Formula & Space group & System & Method & Result \\
\hline
tetragonal Al2LuYO6 & I-42m, tetragonal & pressurized to 10 GPa & DFT (r2SCAN) & calculated band gap 4.36 eV \\
Na2BiNbO6 & R3 & on the lattice of Na2TaNbO6 & HSE06@PBE & calculated smallest direct gap 3.516 eV \\
zinc-blende Sn$_{0.5}$Si$_{0.5}$ & - & Pmm2-ordered, unlike-pair fraction 100% & GFN1-xTB (tight binding) & energy relative to the Pmma order 168.0 meV/atom \\
Co5PdNi & Cm & +1% biaxial strain in the (001) plane & MACE-MPA-0 (machine-learned potential) & energy relative to the unstrained cell 2.081 meV/atom; mean in-plane stress, positive in tension 2.790 GPa \\
ordered Ga$_{0.2}$Al$_{0.8}$P & R3m & - & DFT (PBE) & hole mass (harmonic mean over directions) 0.318 m_e \\
sodium peroxide & P$\bar{6}$2m & (11$\bar{2}$0) biaxial strain, ε$_∥$ = -2.4%, ε$_⊥$ = 0 & DFT (PBE) & static dielectric constant 5.5 \\
HfTa$_2$ & Fd$\bar{3}$m & - & LDA+SOC & density of states within about 0.2 eV of the Fermi level 1.816 states/eV per atom \\
SrPbHf2O6 & Amm2 & -1.6% uniaxial strain along [010] & DFT (PBEsol) & volume 13.6 Å³ per atom \\